## 2H-WSe2 (P63/mmc), N on Se's site next to Nb on W's site, 2H polytype, at the measured lattice, charge 0, atom: Nb with 1 N at 2.02 Å and 5 Se at 2.58 to 2.62 Å, part of the defect
r²SCAN results
Nb Bader charge q (ground state): 1.60 e

## Zr single atom + 2 V_S (adjacent, both top layer) in free-standing 1H-WS₂ monolayer, adsorption minimum, atom coming from beneath the sheet
r2SCAN+rVV10 results
remark: this method missed its lab check
out-of-plane position relative to the sheet center plane: -3.20 Å

## tetragonal strontium titanate, substitutional Ag on the Ti site (AgTi), total magnetic moment 0 μB for q = +1 and 1 μB for q = 0
HSE06 + one-dimensional multiphonon theory results
remark: the same atoms are lower as another defect; one charge is never the lowest (negative U); the carrier changes its orbital on the way; depends on the cell's size; may include a distortion of the host itself; from an extrapolated curve; other routes probably dominate; such values missed their lab check badly, and real capture can be far faster
electron capture cross section by direct multiphonon emission at 300 K for the defect in charge state +1: 1e-19 cm²
electron capture cross section by direct multiphonon emission at 150 K for the defect in charge state +1: 4.9e-20 cm²
electron capture cross section by direct multiphonon emission at 450 K for the defect in charge state +1: 2.6e-19 cm²
nonradiative electron capture coefficient at 300 K, direct multiphonon emission, for a center initially in charge state +1: 1.1e-12 cm³/s
activation energy of the electron capture cross-section near 300 K, charge state +1: 0.05 eV

## gaseous PdF2, name: palladium difluoride
binary-encounter-Bethe (BEB) theory on G0W0 levels//ωB97X-D3(BJ) results
remark: not checked against measurements; a ground state's spin is unsure
rate coefficient for ionization by electron impact (Maxwell–Boltzmann distribution, k_BT_e = 2 eV): 6.4e-17 m³/s
rate coefficient for ionization by electron impact (Maxwell–Boltzmann distribution, k_BT_e = 3 eV): 7.6e-16 m³/s
rate coefficient for ionization by electron impact (Maxwell–Boltzmann distribution, k_BT_e = 5 eV): 6.6e-15 m³/s
rate coefficient for ionization by electron impact (Maxwell–Boltzmann distribution, k_BT_e = 10 eV): 4.2e-14 m³/s

## BaF2(111), reaction Ba* + 2 F* + SiCl4(g) → Ba vacancy + BaFCl(g) + SiFCl3(g) at a top Ba atom (originally bonded to 7 F), 1.48 nm² cell
RPBE//r2SCAN+rVV10 results
remark: r2SCAN+rVV10 missed its lab check on which materials etch
ΔE_overall per atom removed: 3.62 eV

## amorphous In-Zn oxide (In:Zn = 1:5), O atom (neighbours Zn at 1.95 Å (which has 4 O), Zn at 1.96 Å (4 O), Zn at 2.15 Å (4 O), In at 2.18 Å (6 O); 2.9 Å from the defect) at an O vacancy holding one H (charge +1; as H on metal; the missing O was bonded to 2 In and 2 Zn; nearest metals Zn at 2.0 Å, Zn at 2.0 Å, In at 2.2 Å, In at 2.9 Å and Zn at 3.2 Å)
r2SCAN ΔSCF results
remark: not checked against measurements; a learned potential made the glass; without the cell's charged background, about 0.2 eV higher per unit of positive charge
O 1s XPS binding energy shift vs. the mean over O atoms in the defect-free film: 0.03 eV

## c-boron nitride, substitutional O on the N site paired with substitutional Si on the B site (ON–SiB), ground-state configuration in each charge state
DD-r2SCAN results
remark: the pair may not be bound; not checked against measurements
Ω_rel for q = +2 with EF at the valence-band maximum: 7.6 Å^3
relaxation volume for q = +2, EF at the CBM: 8.8 Å^3
linear strain dependence of the formation energy under in-plane biaxial tension on (001), defect charge +2, Fermi level pinned at the valence band edge: -306 meV/%
rate of change of the formation energy with uniaxial-stress tensile strain along [110], q = +2, Fermi energy at the valence band edge, lowest value over orientations: -169 meV/%
upper limit over orientations of the formation energy vs. tensile strain slope, uniaxial stress along [110], charge +2, Fermi energy at the valence band edge: -140 meV/%

## amorphous In-Ga-Zn-O (In:Ga:Zn = 1:2:1), Ga atom (neighbours O at 1.87, 1.88, 1.90 and 2.02 Å; nearest metal Zn at 2.83 Å; 1.85 Å from the defect) at an O vacancy with one H 3.7 Å away (charge 0; as H on metal; the missing O was bonded to 1 In and 2 Ga; the metals nearest to the vacant site are In at 1.7 Å, Ga at 1.8 Å, In at 2.7 Å, Ga at 2.8 Å and Ga at 3.2 Å)
LAK on r2SCAN geometries results
remark: not checked against measurements; a learned potential made the glass; it may ionize in a larger cell; the isotropic part lacks core polarization; this form is never the stable one in HSE06
A_iso(⁶⁹Ga): 893 MHz
principal value of A(⁶⁹Ga) with the smallest magnitude: 860 MHz
intermediate-magnitude principal value of the ⁶⁹Ga hyperfine tensor: 862 MHz
largest-magnitude principal value of the ⁶⁹Ga hyperfine tensor: 957 MHz

## cubic GaAl₃P₄ (#215), interstitial Fe atom (Feᵢ), alloy with an ordered atomic arrangement
r2SCAN with HSE06 band edges results
remark: a lower state may be missing
minimum stable charge state: 0.00 e

## Al₂SiO₅ (amorphous), reaction Al-O + HBr → Al-Br + H-O of one molecule with one Al-O bond, lowest among the bonds of this kind examined
PBE0-D3(BJ) on r2SCAN+rVV10 geometries results
remark: the same calculation in r2SCAN+rVV10 missed its lab check on reaction energies; a learned potential made the glass; the search is unsure in glasses with a metal
reaction energy relative to the gas-phase molecule and the pristine glass (negative = exothermic): -1.01 eV

## amorphous In-Zn-O with In:Zn = 1:3, Zn atom (bonded to 4 O; 3.99 Å from the defect) at interstitial H (charge +1; as a hydroxyl; nearest metals Zn at 2.3 Å, Zn at 2.4 Å, Zn at 2.5 Å, Zn at 2.8 Å and In at 3.3 Å)
r²SCAN results
remark: such values missed their lab check; a learned potential made the glass; includes a lasting rearrangement of the glass
⁶⁷Zn NQCC (C_Q): 34.7 MHz
EFG asymmetry parameter η: 0.37

## F/Mo(110) at a coverage of 10.7 atoms/nm², recoil ejection of F from the surface, outermost F atom with 2 F-Mo bonds to the surface, 5.576 eV recoil along the outward surface normal, 0.84 nm² cell, 0 K, single trajectory
r2SCAN molecular dynamics results
maximum restoring force on the F atom: 3.31 eV/Å
displacement of F along the outward surface normal at the maximum restoring force: 0.54 Å
zenith angle of the direction of travel as the ejected F clears the surface: 1 deg
lateral translational energy of F upon detachment from the surface: 0.00 eV
instantaneous kinetic energy of the substrate atoms as the F breaks clear: 0.16 eV
max atomic displacement (slab atoms, at the time of F escape): 0.11 Å